First-principles data

Compound & Space group & Case & Theory & Result \\
\hline
tetragonal NaTiSe2 & I-4m2, No. 119 & - & PBEsol & volume 23.6 Å³ per atom \\
RbTlI2O6 & Pm & on the lattice of KRbI2O6 & r2SCAN+rVV10 & computed smallest direct gap 2.748 eV \\